Simulation summary

At the one-shot HSE06 on r2SCAN+rVV10 orbitals and geometries level, a polar o-phase (Pca21) ZrO2 (110) film with 8 layers of metal ions and vacuum on both sides (polar axis c, with 1 HF taken up on each face per 37 Å² cell) (remark: not checked against measurements; sensitive to the arrangement of H; the k-mesh can miss a band edge) shows an electron affinity from the bulk CBM, averaged over both surfaces of 2.67 eV.
At the one-shot HSE06 on r2SCAN+rVV10 orbitals and geometries level, a free-standing (001) film of 8 cation layers cut from polar orthorhombic (Pca21) HfO2 (polar axis c, with 2 H2O taken up on each face and 1 × (H⁺ taken off on the positive face and H⁺ added on the negative face) per 26 Å² cell) (remark: not checked against measurements; sensitive to the arrangement of H; the k-mesh can miss a band edge) shows a bulk-based EA of the positively polarized surface of 0.64 eV and a bulk-referenced electron affinity (negative polarization face) of -0.28 eV.
According to one-shot HSE06 on r2SCAN+rVV10 orbitals and geometries, a polar o-phase (Pca21) Hf0.5Zr0.5O2 (101) film with 8 layers of metal ions and vacuum on both sides (polar axis c, Hf and Zr in alternate planes, 1×2 cell, with 3 × (OH⁻ added on the positive face and H⁺ added on the negative face) per 74 Å² cell) (remark: not checked against measurements; sensitive to the arrangement of H; the k-mesh can miss a band edge) has a bulk-based EA of the positively polarized surface of 1.47 eV and a bulk-referenced electron affinity (negative polarization face) of 0.45 eV.